r2SCAN run on MoSi2-type ZnTi₂ finished: line resistivity at 8 nm linewidth and 300 K (square cross-section, r2SCAN with any spin-orbit coupling correction) = 52.8 μΩ-cm, r2SCAN Drude scattering time τ of electrons at 300 K, including any SOC correction = 7.1 fs, r2SCAN Ziman electron-phonon resistivity at 77 K, SOC-corrected where applicable = 6.51 μΩ-cm, ωp (r2SCAN + SOC correction, if any) = 3.88 eV, relative increase in electron-phonon resistivity with temperature at 300 K in r²SCAN (spin-orbit correction included, if any) = 0.372 % per K, resistivity anisotropy ρ_max/ρ_min = 1.37
r2SCAN run on Mo₃Si₄ in I4/mmm finished: line resistivity at 8 nm linewidth and 300 K (square cross-section, r2SCAN with any spin-orbit coupling correction) = 76.6 μΩ-cm, r2SCAN Drude scattering time τ of electrons at 300 K, including any SOC correction = 23.6 fs, r2SCAN Ziman electron-phonon resistivity at 77 K, SOC-corrected where applicable = 3.18 μΩ-cm, unscreened plasma frequency ωp from the r²SCAN functional = 2.35 eV, relative increase in electron-phonon resistivity with temperature at 300 K in r²SCAN (spin-orbit correction included, if any) = 0.406 % per K, maximum-to-minimum directional resistivity ratio from r2SCAN with any spin-orbit coupling correction = 1.10
r2SCAN run on Sc₅Ge₃ in P6₃/mcm finished: line resistivity at 8 nm linewidth and 300 K (square cross-section, r2SCAN with any spin-orbit coupling correction) = 111.2 μΩ-cm, r2SCAN Drude scattering time τ of electrons at 300 K, including any SOC correction = 19.4 fs, r2SCAN Ziman electron-phonon resistivity at 77 K, SOC-corrected where applicable = 11.21 μΩ-cm, ωp (r2SCAN + SOC correction, if any) = 1.71 eV, relative increase in electron-phonon resistivity with temperature at 300 K in r²SCAN (spin-orbit correction included, if any) = 0.376 % per K, resistivity anisotropy ρ_max/ρ_min = 1.03
r2SCAN run on Nb₅Si₂As in I4/mcm finished: line resistivity at 8 nm linewidth and 300 K (square cross-section, r2SCAN with any spin-orbit coupling correction) = 33.9 μΩ-cm, Drude relaxation time at 300 K = 8.7 fs, r2SCAN Ziman electron-phonon resistivity at 77 K, SOC-corrected where applicable = 3.35 μΩ-cm, unscreened plasma frequency ωp from the r²SCAN functional = 4.59 eV, relative increase in electron-phonon resistivity with temperature at 300 K in r²SCAN (spin-orbit correction included, if any) = 0.378 % per K, maximum-to-minimum directional resistivity ratio from r2SCAN with any spin-orbit coupling correction = 1.22
r2SCAN run on ScSe in P63/mmc finished: line resistivity at 8 nm linewidth and 300 K (square cross-section, r2SCAN with any spin-orbit coupling correction) = 32.4 μΩ-cm, Drude relaxation time at 300 K = 11.1 fs, r2SCAN Ziman electron-phonon resistivity at 77 K, SOC-corrected where applicable = 4.77 μΩ-cm, unscreened plasma frequency ωp from the r²SCAN functional = 3.59 eV, relative increase in electron-phonon resistivity with temperature at 300 K in r²SCAN (spin-orbit correction included, if any) = 0.369 % per K, maximum-to-minimum directional resistivity ratio from r2SCAN with any spin-orbit coupling correction = 1.94
r2SCAN run on In₃NiCa in Pnma finished: line resistivity at 8 nm linewidth and 300 K (square cross-section, r2SCAN with any spin-orbit coupling correction) = 27.9 μΩ-cm, r2SCAN Drude scattering time τ of electrons at 300 K, including any SOC correction = 16.9 fs, r2SCAN Ziman electron-phonon resistivity at 77 K, SOC-corrected where applicable = 4.68 μΩ-cm, ωp (r2SCAN + SOC correction, if any) = 3.45 eV, relative increase in electron-phonon resistivity with temperature at 300 K in r²SCAN (spin-orbit correction included, if any) = 0.349 % per K, maximum-to-minimum directional resistivity ratio from r2SCAN with any spin-orbit coupling correction = 3.42
r2SCAN run on AgCa₂Si₃ in Fmmm finished: line resistivity at 8 nm linewidth and 300 K (square cross-section, r2SCAN with any spin-orbit coupling correction) = 85.7 μΩ-cm, r2SCAN Drude scattering time τ of electrons at 300 K, including any SOC correction = 28.2 fs, r2SCAN Ziman electron-phonon resistivity at 77 K, SOC-corrected where applicable = 6.33 μΩ-cm, ωp (r2SCAN + SOC correction, if any) = 1.93 eV, temperature coefficient of the phonon-limited resistivity at 300 K = 0.383 % per K, maximum-to-minimum directional resistivity ratio from r2SCAN with any spin-orbit coupling correction = 2.38
r2SCAN run on ScRhSi2 in Pnma finished: line resistivity at 8 nm linewidth and 300 K (square cross-section, r2SCAN with any spin-orbit coupling correction) = 40.3 μΩ-cm, r2SCAN Drude scattering time τ of electrons at 300 K, including any SOC correction = 18.4 fs, r2SCAN Ziman electron-phonon resistivity at 77 K, SOC-corrected where applicable = 4.29 μΩ-cm, ωp (r2SCAN + SOC correction, if any) = 2.54 eV, temperature coefficient of the phonon-limited resistivity at 300 K = 0.395 % per K, maximum-to-minimum directional resistivity ratio from r2SCAN with any spin-orbit coupling correction = 6.29
r2SCAN run on Al₄Cu₂Li₃ in P-3m1 finished: line resistivity at 8 nm linewidth and 300 K (square cross-section, r2SCAN with any spin-orbit coupling correction) = 26.5 μΩ-cm, Drude relaxation time at 300 K = 28.1 fs, r2SCAN Ziman electron-phonon resistivity at 77 K, SOC-corrected where applicable = 0.57 μΩ-cm, unscreened plasma frequency ωp from the r²SCAN functional = 5.41 eV, relative increase in electron-phonon resistivity with temperature at 300 K in r²SCAN (spin-orbit correction included, if any) = 0.408 % per K, maximum-to-minimum directional resistivity ratio from r2SCAN with any spin-orbit coupling correction = 1.16
r2SCAN run on AlB2-type titanium diboride in P6/mmm finished: line resistivity at 8 nm linewidth and 300 K (square cross-section, r2SCAN with any spin-orbit coupling correction) = 30.1 μΩ-cm, r2SCAN Drude scattering time τ of electrons at 300 K, including any SOC correction = 51.6 fs, r2SCAN Ziman electron-phonon resistivity at 77 K, SOC-corrected where applicable = 0.18 μΩ-cm, ωp (r2SCAN + SOC correction, if any) = 3.76 eV, relative increase in electron-phonon resistivity with temperature at 300 K in r²SCAN (spin-orbit correction included, if any) = 0.551 % per K, resistivity anisotropy ρ_max/ρ_min = 1.28
r2SCAN run on TiZrC in Imma, spin-orbit: if heavy finished: line resistivity at 8 nm linewidth and 300 K (square cross-section, r2SCAN with any spin-orbit coupling correction) = 58.9 μΩ-cm
r2SCAN run on GaPd₂Ba in Pmmn finished: line resistivity at 8 nm linewidth and 300 K (square cross-section, r2SCAN with any spin-orbit coupling correction) = 24.6 μΩ-cm, r2SCAN Drude scattering time τ of electrons at 300 K, including any SOC correction = 16.4 fs, r2SCAN Ziman electron-phonon resistivity at 77 K, SOC-corrected where applicable = 3.42 μΩ-cm, unscreened plasma frequency ωp from the r²SCAN functional = 4.19 eV, relative increase in electron-phonon resistivity with temperature at 300 K in r²SCAN (spin-orbit correction included, if any) = 0.347 % per K, maximum-to-minimum directional resistivity ratio from r2SCAN with any spin-orbit coupling correction = 6.65
r2SCAN run on Sc₄AsSe₃ in R-3m, spin-orbit: if heavy finished: line resistivity at 8 nm linewidth and 300 K (square cross-section, r2SCAN with any spin-orbit coupling correction) = 55.3 μΩ-cm
r2SCAN run on SrRh12B6 in R-3m finished: line resistivity at 8 nm linewidth and 300 K (square cross-section, r2SCAN with any spin-orbit coupling correction) = 58.3 μΩ-cm, Drude relaxation time at 300 K = 8.97 fs, r2SCAN Ziman electron-phonon resistivity at 77 K, SOC-corrected where applicable = 7.03 μΩ-cm, unscreened plasma frequency ωp from the r²SCAN functional = 3.20 eV, relative increase in electron-phonon resistivity with temperature at 300 K in r²SCAN (spin-orbit correction included, if any) = 0.382 % per K, maximum-to-minimum directional resistivity ratio from r2SCAN with any spin-orbit coupling correction = 1.36
r2SCAN run on Zr3AlN in Cmcm finished: line resistivity at 8 nm linewidth and 300 K (square cross-section, r2SCAN with any spin-orbit coupling correction) = 21.6 μΩ-cm, r2SCAN Drude scattering time τ of electrons at 300 K, including any SOC correction = 11.1 fs, r2SCAN Ziman electron-phonon resistivity at 77 K, SOC-corrected where applicable = 3.80 μΩ-cm, ωp (r2SCAN + SOC correction, if any) = 3.73 eV, relative increase in electron-phonon resistivity with temperature at 300 K in r²SCAN (spin-orbit correction included, if any) = 0.389 % per K, maximum-to-minimum directional resistivity ratio from r2SCAN with any spin-orbit coupling correction = 7.54
r2SCAN run on Y₄N₃ in R-3m finished: line resistivity at 8 nm linewidth and 300 K (square cross-section, r2SCAN with any spin-orbit coupling correction) = 42.5 μΩ-cm, r2SCAN Drude scattering time τ of electrons at 300 K, including any SOC correction = 20.4 fs, r2SCAN Ziman electron-phonon resistivity at 77 K, SOC-corrected where applicable = 2.26 μΩ-cm, unscreened plasma frequency ωp from the r²SCAN functional = 2.84 eV, relative increase in electron-phonon resistivity with temperature at 300 K in r²SCAN (spin-orbit correction included, if any) = 0.437 % per K, maximum-to-minimum directional resistivity ratio from r2SCAN with any spin-orbit coupling correction = 6.03
r2SCAN run on Ag₇Cs₃ in Cmmm finished: line resistivity at 8 nm linewidth and 300 K (square cross-section, r2SCAN with any spin-orbit coupling correction) = 59.7 μΩ-cm, r2SCAN Drude scattering time τ of electrons at 300 K, including any SOC correction = 12.9 fs, r2SCAN Ziman electron-phonon resistivity at 77 K, SOC-corrected where applicable = 11.75 μΩ-cm, ωp (r2SCAN + SOC correction, if any) = 2.75 eV, relative increase in electron-phonon resistivity with temperature at 300 K in r²SCAN (spin-orbit correction included, if any) = 0.338 % per K, resistivity anisotropy ρ_max/ρ_min = 1.93
r2SCAN run on VNb₂C₂ in C2/m finished: line resistivity at 8 nm linewidth and 300 K (square cross-section, r2SCAN with any spin-orbit coupling correction) = 37.9 μΩ-cm, r2SCAN Drude scattering time τ of electrons at 300 K, including any SOC correction = 12.6 fs, r2SCAN Ziman electron-phonon resistivity at 77 K, SOC-corrected where applicable = 2.40 μΩ-cm, ωp (r2SCAN + SOC correction, if any) = 3.84 eV, relative increase in electron-phonon resistivity with temperature at 300 K in r²SCAN (spin-orbit correction included, if any) = 0.435 % per K, maximum-to-minimum directional resistivity ratio from r2SCAN with any spin-orbit coupling correction = 1.54
r2SCAN run on MoNb₂Ti₃ in C2/m, spin-orbit: if heavy finished: line resistivity at 8 nm linewidth and 300 K (square cross-section, r2SCAN with any spin-orbit coupling correction) = 65.7 μΩ-cm
r2SCAN run on ZrTiAs2 in P63mc finished: line resistivity at 8 nm linewidth and 300 K (square cross-section, r2SCAN with any spin-orbit coupling correction) = 59.1 μΩ-cm, r2SCAN Drude scattering time τ of electrons at 300 K, including any SOC correction = 17.5 fs, r2SCAN Ziman electron-phonon resistivity at 77 K, SOC-corrected where applicable = 5.41 μΩ-cm, ωp (r2SCAN + SOC correction, if any) = 2.59 eV, relative increase in electron-phonon resistivity with temperature at 300 K in r²SCAN (spin-orbit correction included, if any) = 0.374 % per K, maximum-to-minimum directional resistivity ratio from r2SCAN with any spin-orbit coupling correction = 1.54
r2SCAN run on MoTi₄N₄ in I4/m finished: line resistivity at 8 nm linewidth and 300 K (square cross-section, r2SCAN with any spin-orbit coupling correction) = 38.8 μΩ-cm, r2SCAN Drude scattering time τ of electrons at 300 K, including any SOC correction = 11.5 fs, r2SCAN Ziman electron-phonon resistivity at 77 K, SOC-corrected where applicable = 2.49 μΩ-cm, ωp (r2SCAN + SOC correction, if any) = 3.66 eV, relative increase in electron-phonon resistivity with temperature at 300 K in r²SCAN (spin-orbit correction included, if any) = 0.443 % per K, resistivity anisotropy ρ_max/ρ_min = 2.73
r2SCAN run on dimolybdenum carbide in P-31m finished: line resistivity at 8 nm linewidth and 300 K (square cross-section, r2SCAN with any spin-orbit coupling correction) = 58.7 μΩ-cm, r2SCAN Drude scattering time τ of electrons at 300 K, including any SOC correction = 4.6 fs, r2SCAN Ziman electron-phonon resistivity at 77 K, SOC-corrected where applicable = 6.64 μΩ-cm, ωp (r2SCAN + SOC correction, if any) = 4.70 eV, relative increase in electron-phonon resistivity with temperature at 300 K in r²SCAN (spin-orbit correction included, if any) = 0.391 % per K, resistivity anisotropy ρ_max/ρ_min = 1.03
r2SCAN run on PdNiSi₂ in P2₁/m finished: line resistivity at 8 nm linewidth and 300 K (square cross-section, r2SCAN with any spin-orbit coupling correction) = 23.1 μΩ-cm, r2SCAN Drude scattering time τ of electrons at 300 K, including any SOC correction = 11.6 fs, r2SCAN Ziman electron-phonon resistivity at 77 K, SOC-corrected where applicable = 2.16 μΩ-cm, ωp (r2SCAN + SOC correction, if any) = 5.19 eV, relative increase in electron-phonon resistivity with temperature at 300 K in r²SCAN (spin-orbit correction included, if any) = 0.377 % per K, maximum-to-minimum directional resistivity ratio from r2SCAN with any spin-orbit coupling correction = 1.14
r2SCAN run on Zn₂Ag₁₀La in C2/m, spin-orbit: if heavy finished: line resistivity at 8 nm linewidth and 300 K (square cross-section, r2SCAN with any spin-orbit coupling correction) = 30.7 μΩ-cm
r2SCAN run on ZnPdSc in Cmcm finished: line resistivity at 8 nm linewidth and 300 K (square cross-section, r2SCAN with any spin-orbit coupling correction) = 23.0 μΩ-cm, Drude relaxation time at 300 K = 11.9 fs, r2SCAN Ziman electron-phonon resistivity at 77 K, SOC-corrected where applicable = 2.90 μΩ-cm, unscreened plasma frequency ωp from the r²SCAN functional = 4.86 eV, relative increase in electron-phonon resistivity with temperature at 300 K in r²SCAN (spin-orbit correction included, if any) = 0.358 % per K, maximum-to-minimum directional resistivity ratio from r2SCAN with any spin-orbit coupling correction = 1.93
r2SCAN run on TcMg₂Sc₃ in P-3m1, spin-orbit: if heavy finished: line resistivity at 8 nm linewidth and 300 K (square cross-section, r2SCAN with any spin-orbit coupling correction) = 61.2 μΩ-cm
r2SCAN run on Nb2BC in Cmcm finished: line resistivity at 8 nm linewidth and 300 K (square cross-section, r2SCAN with any spin-orbit coupling correction) = 37.7 μΩ-cm, r2SCAN Drude scattering time τ of electrons at 300 K, including any SOC correction = 7.5 fs, r2SCAN Ziman electron-phonon resistivity at 77 K, SOC-corrected where applicable = 3.31 μΩ-cm, ωp (r2SCAN + SOC correction, if any) = 4.78 eV, relative increase in electron-phonon resistivity with temperature at 300 K in r²SCAN (spin-orbit correction included, if any) = 0.414 % per K, maximum-to-minimum directional resistivity ratio from r2SCAN with any spin-orbit coupling correction = 1.32
r2SCAN run on InSc₃O in Pm-3m finished: line resistivity at 8 nm linewidth and 300 K (square cross-section, r2SCAN with any spin-orbit coupling correction) = 50.6 μΩ-cm, r2SCAN Drude scattering time τ of electrons at 300 K, including any SOC correction = 12.5 fs, r2SCAN Ziman electron-phonon resistivity at 77 K, SOC-corrected where applicable = 3.16 μΩ-cm, ωp (r2SCAN + SOC correction, if any) = 3.44 eV, temperature coefficient of the phonon-limited resistivity at 300 K = 0.399 % per K, maximum-to-minimum directional resistivity ratio from r2SCAN with any spin-orbit coupling correction = 1.00
r2SCAN run on GaSrGe in P6₃/mmc finished: line resistivity at 8 nm linewidth and 300 K (square cross-section, r2SCAN with any spin-orbit coupling correction) = 90.2 μΩ-cm, r2SCAN Drude scattering time τ of electrons at 300 K, including any SOC correction = 5.7 fs, Ziman resistivity ρe-ph at T = 77 K = 21.49 μΩ-cm, ωp (r2SCAN + SOC correction, if any) = 2.86 eV, relative increase in electron-phonon resistivity with temperature at 300 K in r²SCAN (spin-orbit correction included, if any) = 0.346 % per K, maximum-to-minimum directional resistivity ratio from r2SCAN with any spin-orbit coupling correction = 1.86
r2SCAN run on FeB-type zirconium monogermanide finished: line resistivity at 8 nm linewidth and 300 K (square cross-section, r2SCAN with any spin-orbit coupling correction) = 69.9 μΩ-cm, Drude relaxation time at 300 K = 32.1 fs, r2SCAN Ziman electron-phonon resistivity at 77 K, SOC-corrected where applicable = 3.69 μΩ-cm, unscreened plasma frequency ωp from the r²SCAN functional = 2.37 eV, relative increase in electron-phonon resistivity with temperature at 300 K in r²SCAN (spin-orbit correction included, if any) = 0.370 % per K, maximum-to-minimum directional resistivity ratio from r2SCAN with any spin-orbit coupling correction = 1.14
r2SCAN run on La3CoZn in C2/m finished: line resistivity at 8 nm linewidth and 300 K (square cross-section, r2SCAN with any spin-orbit coupling correction) = 185.1 μΩ-cm, r2SCAN Drude scattering time τ of electrons at 300 K, including any SOC correction = 6.0 fs, r2SCAN Ziman electron-phonon resistivity at 77 K, SOC-corrected where applicable = 39.76 μΩ-cm, ωp (r2SCAN + SOC correction, if any) = 2.14 eV, relative increase in electron-phonon resistivity with temperature at 300 K in r²SCAN (spin-orbit correction included, if any) = 0.340 % per K, maximum-to-minimum directional resistivity ratio from r2SCAN with any spin-orbit coupling correction = 1.63
r2SCAN run on Sc₆SiS₅ in C2/m finished: line resistivity at 8 nm linewidth and 300 K (square cross-section, r2SCAN with any spin-orbit coupling correction) = 41.6 μΩ-cm, r2SCAN Drude scattering time τ of electrons at 300 K, including any SOC correction = 9.5 fs, r2SCAN Ziman electron-phonon resistivity at 77 K, SOC-corrected where applicable = 2.65 μΩ-cm, ωp (r2SCAN + SOC correction, if any) = 4.63 eV, relative increase in electron-phonon resistivity with temperature at 300 K in r²SCAN (spin-orbit correction included, if any) = 0.385 % per K, maximum-to-minimum directional resistivity ratio from r2SCAN with any spin-orbit coupling correction = 1.22